First-principles data

Compound	Space group	Method	Result
Na2NpMoO6	P21/c, no. 14	r2SCAN+U	net magnetic moment 0.30 μB/atom
Pb2GeS4	P21/c, no. 14	r2SCAN + spin-orbit coupling	valence spin splitting 0.00 meV; valence spin splitting coefficient α 0.00 eV Å; conduction spin splitting 0.00 meV; conduction spin splitting coefficient α 0.00 eV Å
Mn3O4F2	Cm	r2SCAN+U	formation energy -2.17 eV/atom
NaLa5S8	I-4	r2SCAN meta-GGA	formation energy -2.41 eV/atom